Calculated properties

r²SCAN+rVV10 gives an inhibitor layer of trimethoxy(propyl)silane (bound by Si(nPr)(OMe)3 + H* → SiC5H13O2* + CH4O) on amorphous HfO2 with 6.7 OH/nm² (1.19 nm² periodic slab, molecular surface concentration 0.8 nm⁻²) (remark: one patch of a glass that a learned potential made) a surface coverage θ from the molecules' van der Waals radii of 0.42, a maximum opening diameter of 6.3 Å and a mean top-atom height of the adsorbed molecules above the surface of 3.0 Å.